Calculated properties

ordered Ba0.5Ca0.5H2 (102) in P4/nmm by r2SCAN meta-GGA -> surface energy per unit area 0.4 J m⁻²
AsFe2O8V in Amm2 by r²SCAN+U -> net magnetic moment μ 0.0 Bohr magnetons per atom
Li2MgSiTe4 in I-42m by r²SCAN+rVV10 -> formation energy from the elements -0.7 eV atom⁻¹
As3CsO6 in P21 by HSEsol -> net magnetic moment μ 0.0 Bohr magnetons per atom
ZrO2 (zirconium(IV) oxide) in P21/m by r2SCAN meta-GGA -> shear modulus of elasticity 56 GPa, E-modulus 142 GPa [experiment: ZrO2 (baddeleyite, P21/c): shear modulus 97 GPa; ZrO2 (phase not stated): Young's modulus 205 GPa (298 K)]
Ni6SbSn in P-6m2 by r2SCAN meta-GGA -> net magnetic moment μ 0.0 Bohr magnetons per atom
TlAt (thallium(I) astatide) in Fm-3m by HSE06 hybrid DFT -> calculated smallest direct band-gap energy Eg,dir 2.29 eV, calculated SOC-corrected band gap 1.55 eV, crystal density 7.34 g/cm³, E_hull (compound itself excluded from the hull) -158 meV per atom
N5Ti2W3 in Ama2 by GGA-PBEsol -> volume per atom 10 Å³ per atom
Nb2O11Sr6 in P1 by HSE06 hybrid DFT -> calculated smallest direct band-gap energy Eg,dir 4.41 eV
As2NaNbSi10Ti4Zr in Pmm2, He in an interstitial position by r2SCAN meta-GGA -> E_bind (single He interstitial) -0.47 eV, partial atomic volume of a single added He atom -6.2 Å³, M_tot(host cell + one He atom) − M_tot(host cell) 0.00 μB
Co2Pt3 in R-3m by r2SCAN meta-GGA -> crystal density 16.85 g/cm³, E_hull (compound itself excluded from the hull) 61 meV per atom, cohesive energy 5.38 eV atom⁻¹, electronic density of states at the Fermi level N(EF) 0.83 per eV per atom
Yb3MnCo4Ni in Imma by r2SCAN meta-GGA -> calculated band gap 0.0 eV
Cu8Pt in P-1 by r2SCAN meta-GGA -> formation energy from the elements -0.1 eV atom⁻¹
BaNbO6SnTl in F-43m by r2SCAN meta-GGA -> net magnetic moment μ 0.0 Bohr magnetons per atom
PtGe2O6 in P21/c, interstitial Cu by r²SCAN, against HSE06's band edges -> donor energy level below the bottom of the conduction band 0.69 eV, ionization energy of the deepest defect level, measured from the nearer band edge 1.62 eV, acceptor transition level relative to the valence band maximum 2.97 eV
IrO6Sr2Zn in I4/m by r²SCAN+rVV10 -> highest magnetic moment on any atom 1.13 μB, Js 0.00 T, E(lowest non-FM order) − E(FM) -53 meV per magnetic atom
high-pressure orthorhombic tungsten(IV) oxide by r2SCAN meta-GGA -> crystal density 11.00 g/cm³, E_hull (compound itself excluded from the hull) -5 meV per atom, cohesive energy 6.65 eV atom⁻¹ [experiment: WO2 (P21/c): density 11.05 g/cm³, cohesive energy 6.71 eV per atom (heats of formation)]
H3Lu6O12Y in P-6 by r2SCAN meta-GGA -> crystal density 8.21 g/cm³, E_hull (compound itself excluded from the hull) 170 meV per atom, cohesive energy 6.37 eV atom⁻¹
GeRb8S16Zn11 in C2 by HSE06 hybrid DFT -> calculated band gap 2.9 eV
CrNb4O20SiV2 in P-4 by r2SCAN meta-GGA -> net magnetic moment μ 0.0 Bohr magnetons per atom
Ba4Nb4O13Ti2 (001) in I4/mmm by r2SCAN meta-GGA -> surface energy per unit area 0.5 J m⁻²
L10 IrNb (101) by GGA-PBEsol -> work function Φ 4.4 eV
N3Ta2 in P-4m2 by r2SCAN meta-GGA -> shear modulus of elasticity 197 GPa, E-modulus 500 GPa
As2Ca9Se6 in Cmcm by r2SCAN meta-GGA -> formation energy from the elements -2.0 eV atom⁻¹